{"compound": "IrAu", "space_group": "Pm-3m", "method": "PBEsol", "formation enthalpy [eV/atom]": 0.7}
{"compound": "PdPtNi2", "space_group": "P4mm", "method": "MACE-MPA-0 (machine-learned potential)", "formation enthalpy [eV/atom]": 0.0}
{"compound": "Nb3TiC2", "space_group": "Cm", "method": "PET-OMat-S (machine-learned potential)", "formation enthalpy [eV/atom]": -0.5}
{"compound": "YNbO4", "space_group": "P2/c", "method": "RPBE", "formation enthalpy [eV/atom]": -3.1}
{"compound": "WMoO6", "space_group": "Cmm2", "method": "PBEsol", "formation enthalpy [eV/atom]": -2.1}
{"compound": "In3AlN3As", "space_group": "P3m1", "method": "PBEsol", "formation enthalpy [eV/atom]": -0.2}
{"compound": "SiPb", "space_group": "P6_3/mmc", "method": "r²SCAN", "remark": "doubtful: it includes the strain energy of another functional's geometry", "formation enthalpy [eV/atom]": 0.6}
{"compound": "GaAlSb2", "space_group": "R3m", "method": "r2SCAN+rVV10", "remark": "doubtful: it includes the strain energy of another functional's geometry", "formation enthalpy [eV/atom]": -0.2}
{"compound": "WTaS2Se2", "space_group": "Pm", "method": "PBEsol", "remark": "doubtful: it includes the strain energy of another functional's geometry", "formation enthalpy [eV/atom]": -0.9}
{"compound": "Mg6WSO12", "space_group": "R-3", "method": "PBEsol", "formation enthalpy [eV/atom]": -2.4}
{"compound": "sodium sulfate-V", "measured": "formation enthalpy = -1384.5 kJ/mol (298 K)", "method": "LDA", "remark": "doubtful: it includes the strain energy of another functional's geometry", "formation enthalpy [eV/atom]": -2.1}
{"compound": "Sc5InN6", "space_group": "P2/m", "method": "SevenNet-l3i5+D3(BJ) (machine-learned potential)", "formation enthalpy [eV/atom]": -1.7}
{"compound": "Hf5S7Se3", "space_group": "P3m1", "method": "BLYP", "remark": "doubtful: it includes the strain energy of another functional's geometry", "formation enthalpy [eV/atom]": -1.5}
{"compound": "Zr4CN3", "space_group": "Pmmm", "method": "r2SCAN+rVV10", "remark": "doubtful: it includes the strain energy of another functional's geometry", "formation enthalpy [eV/atom]": -1.9}
{"compound": "SrCa2MgSi2", "space_group": "Pmn21", "method": "PBE+D3(BJ)", "remark": "doubtful: it includes the strain energy of another functional's geometry", "formation enthalpy [eV/atom]": -0.3}
{"compound": "Al2SiO5", "space_group": "C2/c", "measured": "Al2SiO5 (phase not stated): formation enthalpy = -619.5 kcal/mol, or -3.358 eV/atom (298 K)", "method": "PBEsol", "remark": "doubtful: it includes the strain energy of another functional's geometry", "formation enthalpy [eV/atom]": -3.0}
{"compound": "HfNbRe2", "space_group": "C2/m", "method": "r²SCAN", "formation enthalpy [eV/atom]": -0.2}
{"compound": "La3AgAu2O6", "space_group": "C2/m", "method": "revPBE", "formation enthalpy [eV/atom]": -2.1}
{"compound": "BeSiCTe", "system": "sheet", "method": "r²SCAN", "formation enthalpy [eV/atom]": 0.6}
{"compound": "Mn6Co16Ge7", "space_group": "Fm-3m", "method": "PBE", "formation enthalpy [eV/atom]": -0.1}
{"compound": "In2TeS", "space_group": "P2_1/m", "method": "LDA", "formation enthalpy [eV/atom]": -0.3}
{"compound": "PbGeZr2O6", "space_group": "P4/mmm", "method": "PBEsol", "formation enthalpy [eV/atom]": -2.3}
{"compound": "ZrSiO4", "space_group": "Fmmm", "measured": "ZrSiO4 (zircon, I41/amd): formation enthalpy = -2033.4 kJ/mol", "method": "MACE-MPA-0 (machine-learned potential)", "formation enthalpy [eV/atom]": -3.1}
{"compound": "NaNbO3", "space_group": "Pm-3m", "measured": "NaNbO3 (Pbcm): formation enthalpy = -1315.9 kJ/mol (298 K)", "method": "PBE", "formation enthalpy [eV/atom]": -2.5}
{"compound": "MgGeN2", "space_group": "P3m1", "method": "PBE+D3(BJ)", "remark": "doubtful: it includes the strain energy of another functional's geometry", "formation enthalpy [eV/atom]": -0.5}
{"compound": "BaZnAsF", "space_group": "P4/nmm", "method": "r²SCAN", "formation enthalpy [eV/atom]": -2.1}
{"compound": "FeCoB2", "space_group": "I-4m2", "method": "PBEsol", "formation enthalpy [eV/atom]": -0.4}
{"compound": "HfZr2GeS8", "space_group": "P-4m2", "method": "PBE", "formation enthalpy [eV/atom]": -1.0}
{"compound": "Al4Ge", "space_group": "R-3m", "method": "r²SCAN", "remark": "doubtful: it includes the strain energy of another functional's geometry", "formation enthalpy [eV/atom]": 0.3}
{"compound": "PbSnHfRuO6", "space_group": "F-43m", "method": "SevenNet-0 (machine-learned potential)", "formation enthalpy [eV/atom]": -1.7}
{"compound": "SnSi4C5", "space_group": "R3m", "method": "SevenNet-l3i5+D3(BJ) (machine-learned potential)", "formation enthalpy [eV/atom]": 0.0}
{"compound": "bismuth dioxide", "space_group": "P4_2/mnm", "system": "starting space group Imma", "method": "PBEsol", "formation enthalpy [eV/atom]": -1.0}